Computed values

Crystal, Case, Functional, Remark, "Energy of reaction of ½F2 with the oxygen vacancy of charge 0 to give a filled site of charge +1 (Fermi level at the bottom of the conduction band, negative if energetically favourable) [eV]", "Energy of reaction of ½F2 with the oxygen vacancy of charge +2 to give a filled site of charge +1 (Fermi level at the bottom of the conduction band, negative if energetically favourable) [eV]"
substitutional F at the O site in amorphous InGaZnO4, "at an O site originally bonded to Zn at 1.97 Å, Ga at 2.01 Å, In at 2.11 Å, In at 2.54 Å", HISS, a learned potential made the glass; not checked against measurements; one site in one model, -4.63, -5.66